{"compound": "tetragonal AgRbC2", "space_group": "P42/mmc, No. 131", "method": "HSE12s", "electron band mass [m_e]": 0.45}